DFT results

Within rev-vdW-DF2, In5Ga3Te8 (P3m1) (on the lattice of In5Ga3Se8) is found to have a N(E) within ~0.4 eV of E<sub>F</sub> of 0.080 states/eV per atom.
L12-ordered PtFe<sub>3</sub> ((111) plane strained biaxially by +1%) was studied in DFT-LDA, where its total magnetic moment per atom equals 2.0 μB/atom. In the lab, unstrained PtFe3 (Cu3Au (L1_2) type, ordered, Pm-3m) shows a saturation moment per atom of 2.2 μB (extrapolated to 0 K, magnetization).
Ni<sub>6</sub>CrY (#123) was studied in DFT (r2SCAN), where its formation energy equals 0.0 eV atom⁻¹.
Within hybrid DFT (HSE06), β-GaAgO<sub>2</sub> (applied [001]–[010] shear of +1.8%) is found to have a strong-absorption onset (α = 10 μm⁻¹) of 4.373 eV, a R(589 nm) of 12.05 %, a real refractive index (589 nm) of 2.058, an imaginary part of the refractive index at 589 nm of 0.090, a real refractive index (193 nm) of 1.972 and an imaginary part of the refractive index at 193 nm of 0.445.